Crystal & Symmetry & Theory & Result & expt. \\
\hline
Fe$_{3}$O$_{4}$ & Pmma & r2SCANh & mass per unit volume 5.15 g/cm3 & Fe3O4 (Fd-3m): density = 5.175 g/cm³ (298 K) \\
RhPdZn$_{2}$ & P4/mmm & DFT (r2SCAN) & G 76 GPa; elastic modulus (E) 199 GPa & - \\